{"compound": "NaS4ScSi", "space_group": "P2_1/m, no. 11", "method": "DFT (r2SCAN)", "energy offset between the first and second valence bands [eV]": 0.13}
{"compound": "C13H22O", "space_group": "P2_1, no. 4", "method": "r²SCAN+rVV10", "energy offset between the first and second valence bands [eV]": 0.00}
{"compound": "RbSe4SrV", "space_group": "P2_1/m, no. 11", "method": "r²SCAN+rVV10", "energy offset between the first and second valence bands [eV]": 0.08}
{"compound": "BeP2Si", "space_group": "I-42d, no. 122", "method": "DFT (r2SCAN)", "energy offset between the first and second valence bands [eV]": 0.00}
{"compound": "RbPdPSe4", "space_group": "I4/mcm", "method": "r²SCAN+rVV10", "energy offset between the first and second valence bands [eV]": 0.22}
{"compound": "AlCuSe4Zn2", "space_group": "I-42m, no. 121", "method": "DFT (r2SCAN)", "energy offset between the first and second valence bands [eV]": 0.05}
{"compound": "ClH2Y", "space_group": "R-3m, no. 166", "method": "r²SCAN+rVV10", "energy offset between the first and second valence bands [eV]": 1.89}
{"compound": "SrScPO", "space_group": "Pmc21", "method": "DFT (r2SCAN)", "energy offset between the first and second valence bands [eV]": 0.16}
{"compound": "C14H12AgN3O5", "space_group": "P-1", "method": "r²SCAN+rVV10", "energy offset between the first and second valence bands [eV]": 0.00}
{"compound": "As2Cl9Rb3", "space_group": "P-3m1, no. 164", "method": "r²SCAN+rVV10", "energy offset between the first and second valence bands [eV]": 1.31}
{"compound": "C18H18N2O", "space_group": "P-1, no. 2", "method": "r²SCAN+rVV10", "energy offset between the first and second valence bands [eV]": 0.19}
{"compound": "C13H16N2O3", "space_group": "P-1, no. 2", "method": "r²SCAN+rVV10", "energy offset between the first and second valence bands [eV]": 0.18}
{"compound": "Cl6Na4Sr", "space_group": "Cmcm, no. 63", "method": "DFT (r2SCAN)", "energy offset between the first and second valence bands [eV]": 0.00}
{"compound": "LaC2AtO6", "space_group": "C2/c", "method": "DFT (r2SCAN)", "energy offset between the first and second valence bands [eV]": 0.00}
{"compound": "C10H9NO2Se", "space_group": "P-1, no. 2", "method": "r²SCAN+rVV10", "energy offset between the first and second valence bands [eV]": 0.24}
{"compound": "BeS2Zn", "space_group": "Cm, no. 8", "method": "DFT (r2SCAN)", "energy offset between the first and second valence bands [eV]": 0.10}